Simulation summary

r²SCAN gives antiperovskite InNNd3 (Pm-3m, No. 221) a density of 7.34 g/cm³, a decomposition energy ΔEd (compound minus competing phases) of -111 meV per atom and a D(EF) of 0.36 per eV per atom. Boltzmann equation in PET-MAD, on a structure that the potential relaxed and DFT didn't, with Sb's mass set to 92.9 predicts that AlO4Sb (I4_1md, No. 109) (temperature: 300, mass of: Sb, mass: 92.9) has a mean phonon thermal conductivity at 300 K from ML-potential Boltzmann transport with mass substitution on one element of 28.42 W/(m K), a lattice thermal conductivity along the most conductive direction at 300 K from the Boltzmann transport equation (machine-learned potential, atomic mass of one element changed) of 33.90 W/(m K), a lowest directional κL at 300 K from the phonon Boltzmann transport equation using a machine-learning interatomic potential, with one element's mass modified of 25.68 W/(m K), a ratio of κph along the most conductive direction to that along the least conductive at 300 K with one element assigned a different mass (Boltzmann transport, ML force field) of 1.32, a directionally averaged lattice thermal conductivity of the isotopically pure crystal at 300 K from the Boltzmann transport equation using a machine-learned interatomic potential, with a modified mass for one element of 28.59 W/(m K) and a mean frequency-normalised phonon broadening at 300 K from Boltzmann transport using an ML force field with one element's atomic mass artificially changed of 0.75 %. r²SCAN with independent particles and r²SCANh's gap, where absorption reaches 1 per μm gives Au3Ga4NaS8 (Pbam, No. 55) (gap: own, wavelength: 589, thickness: 500) an absorption onset (α = 1 μm⁻¹) of 2.80 eV. r²SCAN gives AuCu3Sc8Tc4 (Pm-3m, No. 221) a bulk modulus B0 of 122 GPa. HSE06 predicts that rock-salt MgSe (Fm-3m) has a calculated energy gap of 2.7 eV. In the lab, MgSe (zincblende, F-43m) shows a band gap of 4.0 eV. r²SCAN gives D03 Fe3Ge a density of 8.38 g/cm³, a decomposition energy ΔEd (compound minus competing phases) of 65 meV per atom, a crystal binding energy relative to isolated atoms of 4.48 eV/atom and a D(EF) of 0.71 per eV per atom. r²SCAN+U gives O9Ta2V4 (R-3c, No. 167) an E_f of -2.6 eV/atom. r²SCAN+U predicts that KMgO12Pb2V3Zn (Cc, No. 9) has a net magnetization of 0.0 μB per atom.